Computed values

Calculations on a pair made of a Zr atom occupying a Hf lattice site and a missing O atom (Zr$_{\mathrm{Hf}}$–V$_{\mathrm{O}}$) in ferroelectric orthorhombic HfO$_2$ (charge -1, spin 1/2, on the O site with 4 Hf at a mean 2.18 Å, about C1 symmetry, nucleus: O with 2 Hf at 2.01 to 2.08 Å and 1 Zr at 2.21 Å, 2.21 Å from the atom with the most spin) with PBEsol on HSE06 geometries (remark: the electron may be partly the host's own) yield an isotropic ¹⁷O hyperfine coupling a of -7.03 MHz, an axial ¹⁷O hyperfine coupling b (A∥ = a + 2b) of -3.65 MHz, a quadrupole coupling eQVzz/h of ¹⁷O of 1.57 MHz and a net spin on the atom (in its Voronoi cell) of 0.051 electrons.